Simulation summary

Compound	Case	Theory	Remark	Atoms-in-molecules (AIM) charge on Ir in the ground state [e]	Bader charge of Ir with the core hole (hole charge included) [e]
bare Ir(111)	surface Ir atom (bonded to 9 Ir, and to C of the adsorbate; 0.2 Å above the adsorbate-free surface's top heavy atom; one of 2 alike) beside the adsorbed product of the step ZnEt* → Zn* + Et* (earlier: ZnEt2 dissociates at its bond to Et), coverage 0.98 per nm²	r²SCAN on r²SCAN+rVV10 geometries	the product may have lower forms	0.07	-0.11